First-principles data

SnSi3Ge4 [P3m1], at 1.5 GPa | HSE06 | lowest optical phonon frequency at Γ (imaginary shown as negative): 48.24 cm^-1
Sr3SSe2 [P-3m1] | LDA | lowest optical phonon frequency at Γ (imaginary shown as negative): 84.28 cm^-1
Ta3Nb2 [R-3m], on the lattice of Ta3Mo2 | HSE06 | lowest optical phonon frequency at Γ (imaginary shown as negative): 115.7 cm^-1
Sn4CGe3 [Amm2] | PBEsol | lowest optical phonon frequency at Γ (imaginary shown as negative): 24.17 cm^-1
InCuPdHf [F-43m], +4.5% biaxial strain in the (110) plane | HSE03 | lowest optical phonon frequency at Γ (imaginary shown as negative): 69.80 cm^-1
Al2GaN3 [P31m] | PBEsol | lowest optical phonon frequency at Γ (imaginary shown as negative): 189.3 cm^-1 | mean κ_lat (T = 300 K): 118.3 W m⁻¹ K⁻¹ | in-plane (⊥ c) lattice thermal conductivity at room temperature: 123.7 W m⁻¹ K⁻¹ | lattice thermal conductivity in the c direction at room temperature: 107.6 W m⁻¹ K⁻¹ | lattice thermal conductivity (κ_xx + κ_yy + κ_zz)/3 at room temperature with one isotope per element: 122.8 W m⁻¹ K⁻¹
Ba2P [Fm-3m] | HSEsol | lowest optical phonon frequency at Γ (imaginary shown as negative): 77.88 cm^-1
Cu2Co2PtNi [P4/mmm], +1% biaxial strain in the (001) plane | SevenNet-l3i5 (machine-learned potential) | lowest optical phonon frequency at Γ (imaginary shown as negative): 78.68 cm^-1
In2BNP2 [Cm], -1.5% uniaxial strain along [001] | PBEsol | lowest optical phonon frequency at Γ (imaginary shown as negative): 66.55 cm^-1
WTi2HfN4 [Pmm2] | SevenNet-0 (machine-learned potential) | lowest optical phonon frequency at Γ (imaginary shown as negative): 90.17 cm^-1
Mg4SeTe3 [R3m], -1.6% biaxial strain in the (0001) plane | PBEsol | lowest optical phonon frequency at Γ (imaginary shown as negative): 27.17 cm^-1 | mean electronic dielectric constant ε_∞: 5.481 | orientationally averaged refractive index in the long-wavelength limit: 2.341 | linear birefringence (e-ray index minus o-ray index): 0.005
GaInSSe [P63mc], +2.25% shear strain between [1-100] and [0001] | r2SCAN+D3(BJ) | lowest optical phonon frequency at Γ (imaginary shown as negative): 17.14 cm^-1
WSTe [R3m], +2% biaxial strain in the (0001) plane, other dimensions held | rVV10 | lowest optical phonon frequency at Γ (imaginary shown as negative): 18.36 cm^-1
HgAgAsO4 [I-4] | PBEsol | lowest optical phonon frequency at Γ (imaginary shown as negative): -31.59 cm^-1
Ag5Hf [P4/mmm] | PBEsol | lowest optical phonon frequency at Γ (imaginary shown as negative): 58.20 cm^-1 | 300 K lattice-scattering resistivity in the basal plane: 15.85 μΩ·cm | ρ_c (phonon-limited, 300 K): 22.23 μΩ·cm | electron-phonon coupling constant λ: 0.613 | electron MFP at room temperature: 8.334 nm
CuPt3 [I4/mmm], on the lattice of Co3Cu | PBEsol | lowest optical phonon frequency at Γ (imaginary shown as negative): 185.0 cm^-1